* Pd4AgAl [P4/mmm, No. 123]: r2SCAN average interband ε₂ between 800 and 2500 nm 25
* CaIr5P2 [Immm, No. 71]: r2SCAN average interband ε₂ between 800 and 2500 nm 27
* Cs3Ce3SnSe8 [R-3m]: r2SCAN+rVV10 μ_0M_s 0.051 T, spin polarization P at the Fermi energy 88 %
* Nb6VGa [Pm-3, No. 200]: r2SCAN Nb 4d PDOS per atom integrated over occupied states 4.3, centre of gravity of the occupied Nb 4d states with respect to the Fermi energy -1.78 eV, V 3d PDOS per atom integrated over occupied states 3.7, centre of gravity of the occupied V 3d states with respect to the Fermi energy -1.26 eV, Ga 4s PDOS per atom integrated over occupied states 1.0, centre of gravity of the occupied Ga 4s states with respect to the Fermi energy -6.99 eV